Simulation summary

| Crystal | Symmetry | System | Method | Remark | Formation energy with the Fermi level at midgap [eV] | Thermodynamically stable charge state at E$_{F}$ = E$_{VBM}$ + E$_{g}$/2 [e] |
|---|---|---|---|---|---|---|
| B-Ta2O5 | C2/c | Pb on Ta's site, with the pure elements as reservoirs | r2SCAN with HSE06 band edges | not checked against measurements | 8.34 | -1 |